First-principles data

isolated neutral Mg–Sb diatomic system, lowest electronic state obtained, classical binary collision, repulsive part of the potential only, magnesium on antimony at rest, incident energy in the lab frame by scalar-relativistic r2SCAN (remark: not checked against measurements) -> nuclear stopping power per unit atomic number density at 120 eV 126 eV Å², nuclear stopping power per unit atomic number density at 360 eV 227 eV Å², nuclear stopping power per unit atomic number density at 1200 eV 379 eV Å²
Cu(dmap)2 adsorbed on Al-terminated θ-CuAl2(001) precovered with 5.5 CH3 per nm², 1.83 nm² cell, dmap: 1-dimethylamino-2-propoxide by rev-vdW-DF2 (remark: this method missed its lab check on clean surfaces; the surface itself rearranges; the layer rearranges into a higher form than its reference, and a lower one may exist) -> adsorption energy, with more negative values meaning stronger binding -3.63 eV
SiO2 (amorphous, dried, strained and exposed Si, free OH: 1.4/nm²), surface O atom (bonded to 3 Si; 3.7 Å below the adsorbate-free surface's top heavy atom) beside intact adsorbed TaCl5, adsorbate coverage of 0.69 per nm² by HSE06 ΔSCF on r2SCAN+rVV10 geometries (remark: its lab check passed, but had no case like this; one small patch, and a learned potential made the glass; the surface is metastable, as it has a lower form; at best metastable, as a reacted form is lower; a bond of the surface opens) -> O 1s core ionization energy (relative to the vacuum level of the surface with no adsorbate, calibrated using one experimental peak) 539.58 eV, O 1s relative binding energy (substrate line set to zero) 1.42 eV
niobium nitride (NbN) (P-6m2, hexagonal), W diffusion by exchange with a vacancy, occupying the Nb lattice site, associated with a missing Nb atom by optB86b-vdW on r2SCAN geometries (remark: the same calculation in r2SCAN missed its lab check) -> diffusion activation energy at constant vacancy concentration 3.12 eV
amorphous Al2O3/amorphous InGaZnO4 heterostructure, Ga vacancy with added 2 H (charge -1; 2.0 Å into the amorphous InGaZnO4 from the interface; nearest its centre are H at 1.0 Å, H at 1.1 Å and O at 1.6 Å) in a stack by PBEsol on HSE06 geometries (remark: atoms' shifts narrowly missed their lab check; one small model of the interface; includes a wider rearrangement of the stack; a lower structure may be missing) -> defect-induced O 1s BE shift in the initial-state approximation (one atom, 4.0 Å from the defect center) -0.16 eV
aqueous-phase complex formation step [GaF2(H2O)4]⁺ + F⁻ ⇄ [GaF3(H2O)3] + H2O by PBE0-D3(BJ)/SMD//B3LYP-D4 with no outer waters (remark: the same calculation in ωB97M-V/SMD missed its lab check; the method's mean absolute error on like measurements is 8.8 log units) -> log stability constant (log₁₀ K) at 25 °C 17.4
non-crystalline Al2O3 with 7.2 surface OH groups per square nanometer, CF3COOH adsorbed, 1.11 nm² supercell, gas pressure 10 Pa by transition-state theory on r2SCAN+rVV10 (remark: not checked against measurements; one patch of a glass that a learned potential made; the slab has a lower form) -> log10 θ_mol,eq (fractional, non-reactive) at 250 °C -0.8
reaction Ru(dmbd)* → Ru* + dmbd* on Ru(0001), dmbd: 2,3-dimethylbutadiene by harmonic transition-state theory on r2SCAN+rVV10//rev-vdW-DF2 (remark: the same calculation in rev-vdW-DF2 missed its lab check on barriers; DFT didn't follow the whole path) -> log₁₀ of the forward rate constant kf (s⁻¹) at 200 °C 5.1, log₁₀ of the forward rate constant kf (s⁻¹) at 300 °C 6.2, log₁₀ of the forward rate constant kf (s⁻¹) at 400 °C 6.9, log₁₀(k_−1/s⁻¹), reverse step, per site with θ = 1 for each reacting adsorbate, T = 300 °C 4.7
SrNi2As2 (I4/mmm, tetragonal), at the r2SCAN equilibrium geometry by LAK -> ρλ along the a axis at constant λ 9.75 ×10⁻¹⁶ Ω m², (ρ₀λ)_c, constant mean free path 22.6 ×10⁻¹⁶ Ω m², resistivity times electron mean free path (same λ for all states, from the directional mean of the conductivity) 12.0 ×10⁻¹⁶ Ω m²
aqueous cleavage of the B-O bond of B(OH)2-OSi(OH)3 (a cluster model of borosilicate glass) by HF2⁻ with NH4⁺, associative mechanism, 3 additional explicit waters, preformed etchant complex at 1 mol/L by ωB97M-V/SMD//B3LYP-D4 (remark: this method missed its lab check) -> ΔE_elec of the product complex vs. separated reactants -89.7 kJ mol⁻¹
amorphous HfO2 with 6.7 OH per nm², reaction Ru(tmm)(CO)3 → Ru(tmm)(CO)2* + CO (Ru(tmm)(CO)3 = tricarbonyl(trimethylenemethane)ruthenium) at a full inhibitor layer of trimethoxy(propyl)silane (bound by Si(nPr)(OMe)3 + H* → SiC5H13O2* + CH4O; 2.5 per nm²), 1.19 nm² cell, gas at 10 Pa by transition-state theory on r2SCAN+rVV10 (remark: not checked against measurements; from a constrained structure, not a true saddle; one patch of a glass that a learned potential made; with estimated vibrations) -> log10 of the pre-exponential factor for the reaction from the adsorbed state in s⁻¹ at 250 °C 13.2, log10 of the rate constant from the adsorbed state in s⁻¹ at 250 °C -35.7
bare Rh(111) surface with adsorbed ethanethiol, intact molecule, surface coverage 1.01 nm^-2 by vdW-DF2 (remark: at best metastable, as a reacted form is lower in r2SCAN+rVV10) -> shortest interfacial S-Rh bond, adsorbate S to substrate Rh 2.37 Å